Simulation summary

formula & symmetry & theory & remark & average volume per atom [Å^3/atom] \\
\hline
orthorhombic InGaAl3As3Sb2 & C222 & DFT-HSE06 & - & 26 \\
tetragonal Cd4ZnS4Te & I-4m2 & PET-OMat-S (machine-learned potential) & - & 27 \\
Rb2CdO2 & Pbcn & DFT-PBEsol & - & 21 \\
tetragonal IrRh2Co5 & I4/mmm & MACE-MPA-0 (machine-learned potential) & - & 12 \\
tetragonal Ti2TaCo3 & P4/mmm & EAM (force field) & doubtful: it relaxed to a cell whose proportions differ from the given one's by over 8% & 14 \\
orthorhombic La4PAs3 & Cmmm & SevenNet-l3i5 (machine-learned potential) & - & 29 \\
tetragonal TiCrGa6 & P4/mmm & DFT-PBEsol & - & 15 \\
orthorhombic TiTaCo2AlNi3 & Pmm2 & MACE-MPA-0 (machine-learned potential) & - & 13 \\